Computed values

Within DFT-LDA, NiAs-type nickel(II) telluride (ε = -3% along [0001], all other strain components zero) is found to have a density of states within about 0.2 eV of the Fermi level of 0.584 states/eV per atom, an energy relative to the unstrained cell of 9.403 meV/atom and a uniaxial stress, positive in tension of -5.967 GPa.